DFT results

Calculations on full-Heusler Co2HfSn with r2SCAN yield a mean Co on-site force constant of 125 N/m, a mean Hf on-site force constant of 206 N/m and a mean Sn on-site force constant of 184 N/m.
Calculations on AsPS3 (No. 46) with r2SCAN+rVV10 and r2SCAN yield an effective LO phonon energy ħω_LO of 22 meV.
With HSE06 + SOC, we obtain for RhB (P63/mmc) a Seebeck coefficient at zero doping and T = 300 K of 0 μV K⁻¹, a Seebeck coefficient at zero doping and T = 600 K of 0 μV K⁻¹ and a Seebeck coefficient at zero doping and T = 900 K of 0 μV K⁻¹.
With r2SCAN, we obtain for Ba3Ta6Si4O26 (P-62m) a heat of formation of -3.23 eV atom⁻¹.
Calculations on n-type conduction in CuScW2O8 (No. 2) with r2SCAN + SOC (remark: The undoped crystal's own electrons and holes change the coefficient by 10 μV/K or more up to 10¹⁹ per cm³ at 900 K, and the second set's often at heavier doping and lower temperature too. Those values hang on the gap, and on giving electrons and holes the same relaxation time. r2SCAN usually makes a gap too narrow. HSE06 gives these bands a gap of 2.08 eV) yield a thermopower at 300 K for a doping level of 1e+18 cm⁻³ of -666 μV K⁻¹, a thermopower at 300 K for a doping level of 1e+19 cm⁻³ of -468 μV K⁻¹, a thermopower at 300 K for a doping level of 1e+20 cm⁻³ of -273 μV K⁻¹ and a thermopower at 300 K for a doping level of 1e+21 cm⁻³ of -107 μV K⁻¹.
Calculations on holes in CrO3 (Ama2) with r2SCAN + SOC yield a thermopower at 600 K for a doping level of 1e+18 cm⁻³ of 803 μV K⁻¹, a thermopower at 600 K for a doping level of 1e+19 cm⁻³ of 605 μV K⁻¹, a thermopower at 600 K for a doping level of 1e+20 cm⁻³ of 407 μV K⁻¹ and a thermopower at 600 K for a doping level of 1e+21 cm⁻³ of 210 μV K⁻¹.
With r2SCAN, we obtain for SnSi2O6 (No. 15) (at 300 K) a frequency below which phonons contribute 50% of κL in 100 nm grains of 97 cm⁻¹ and a frequency below which phonons contribute 90% of κL in 100 nm grains of 297 cm⁻¹.
With r2SCAN, we obtain for La2O2(CN2) (No. 164) a heat of formation of -2.33 eV atom⁻¹.